First-principles data

transition-state theory on ωB97M-V//r²SCAN+rVV10 gives the reaction Ge2H6(g) + H* → GeH3* + GeH4(g) (exchange with a surface group; the molecule's Ge atom gives one of its own H atoms to the leaving group, and takes the surface's) at a surface Si atom on H-passivated Si(001)-(2×1) with −1.5% biaxial in-plane strain (2.29 nm² cell) (remark: not checked against measurements) a log k (base 10, s⁻¹) referenced to the adsorbed state, T = 800 °C of 4.7 and a log k (base 10, s⁻¹) referenced to the adsorbed state, T = 1000 °C of 6.1.
transition-state theory on ωB97M-V//r²SCAN+rVV10 gives the reaction O-H* + O-Hf(OMe)3* → (O)2Hf(OMe)2* + MeOH (later ligand exchange; following O-H* + Hf(OMe)4 → O-Hf(OMe)3* + MeOH; the grafted Hf is bonded to two O of the surface) on hydroxylated monoclinic HfO2(-111) with 2.3 terminal and 2.3 bridging OH/nm² (1.31 nm² cell) (remark: r2SCAN+rVV10 missed its lab check on barriers; the products lie above the transition state) a log10 of k in 1/s for the activated step at a temperature of 100 °C of -14.4, a log10 of k in 1/s for the activated step at a temperature of 200 °C of -8.8, a log10 of k in 1/s for the activated step at a temperature of 300 °C of -5.2 and a log10 of k in 1/s for the activated step at a temperature of 400 °C of -2.7.
transition-state theory on HSE06-D3(BJ)//r²SCAN+rVV10 predicts that the reaction Hf-O-H* + InMe3 → Hf-O-InMe2* + CH4 (next cycle's ligand exchange; following O-H* + HfCl4 → O-HfCl3* + HCl and then O-HfCl3* + H2O → O-HfCl2(OH)* + HCl and then O-HfCl2(OH)* + H2O → O-HfCl(OH)2* + HCl and then O-HfCl(OH)2* + H2O → O-Hf(OH)3* + HCl; the grafted Hf is bonded to one O and one OH of the surface) on α-cristobalite SiO2(101) surface with a single-silanol density of 4.9 nm⁻² (1.63 nm² cell) (remark: r2SCAN+rVV10 missed its lab check on barriers) has a log k (base 10, s⁻¹) referenced to the adsorbed state, T = 300 °C of 7.0 and a log k (base 10, s⁻¹) referenced to the adsorbed state, T = 400 °C of 7.8.
transition-state theory on r²SCAN+rVV10 predicts that the reaction Ge2H6(g) → GeH3* + GeH3* (dissociative adsorption; GeH3 goes to the Ge atom and GeH3 to the Si atom) at neighbouring atoms of two dimers in one row (bare Si and bare Ge) on otherwise H-covered Si(001)-2×1 (2.36 nm² cell) (remark: this method missed its lab check on barriers) has a log k (base 10, s⁻¹) referenced to the adsorbed state, T = 800 °C of 9.6 and a log k (base 10, s⁻¹) referenced to the adsorbed state, T = 1000 °C of 10.0.